r2SCAN+D3(BJ) run on Lu2O3 (R-3c) finished: E_form = -3.87 eV per atom; vs lab value: Lu2O3 (Ia-3): formation enthalpy -449.8 kcal/mol (298 K)
DFT-HSE06 run on BaGeP2 (I-42d), (110) surface, 15.2 Å film finished: ionization potential = 4.18 eV